decomposition of surface-bound COH to surface-bound CO and hydrogen adatom on Rh(211)
functional: rev-vdW-DF2
length of the breaking O-H bond in the transition state: 1.30 Å
imaginary frequency of the transition state (magnitude, rigid slab): 1307 cm-1
net adsorbate charge at the transition state from Bader analysis: -0.23 e
zero-point vibrational energy correction to the forward reaction barrier: -0.17 eV

CH$_{3}$OH* dissociation to CH$_{3}$O* and H* on the Mo(110) surface at a Cp precoverage of 2.3 nm⁻², slab cell with a surface area of 1.75 nm²
functional: rev-vdW-DF2
remark: the barrier may be too high, as the path starts above the reactants' lowest state
length of the breaking O-H bond in the transition state: 1.17 Å
imaginary frequency of the transition state (magnitude, rigid slab): 996 cm-1
net adsorbate charge at the transition state from Bader analysis: -0.34 e
zero-point vibrational energy correction to the forward reaction barrier: -0.18 eV

the reaction CH3OH* → CH3O* + H* on Al-terminated θ-CuAl2(001)
functional: rev-vdW-DF2
length of the breaking O-H bond in the transition state: 1.33 Å
imaginary frequency of the transition state (magnitude, rigid slab): 1238 cm-1
net adsorbate charge at the transition state from Bader analysis: -1.03 e
zero-point vibrational energy correction to the forward reaction barrier: -0.19 eV

the reaction OH* → H* + O* on Cu(111)
functional: rev-vdW-DF2
length of the breaking O-H bond in the transition state: 1.52 Å
imaginary frequency of the transition state (magnitude, rigid slab): 991 cm-1
net adsorbate charge at the transition state from Bader analysis: -0.86 e
zero-point vibrational energy correction to the forward reaction barrier: -0.19 eV